Calculated properties

## first transition state in the aqueous cleavage of the Ge-Ge bond of Ge(GeH3)(OH)F-GeH3 (a cluster model of germanium) by water, 3 further explicit waters, in pure water, associative path; at this point: Ge-O forms and 2 H transfers
ωB97M-V/SMD//B3LYP-D4 results
Ge-Ge Wiberg bond order (bond to the leaving group): 0.93
IAO partial charge of the central Ge: 0.97 e
q<sub>IAO</sub>(leaving Ge): 0.24 e
Wiberg bond index of the forming Ge–O bond: 0.50

## the second transition state in the aqueous oxidation of the Ge-Ge bond of Ge(OGeH3)(GeH3)2-GeH3 (a cluster model of germanium under its native oxide) by peracetic acid, 3 further explicit waters, etchant at 1 mol/L, multistep oxidation; at this point: Ge-O forms, Ge-Ge breaks, O-O breaks and H transfer
ωB97M-V/SMD//B3LYP-D4 results
remark: probably too high, as this functional overestimates saddles with a long O-O bond
Ge-Ge Wiberg bond order (bond to the leaving group): 0.66
IAO partial charge of the central Ge: 0.52 e
q<sub>IAO</sub>(leaving Ge): 0.35 e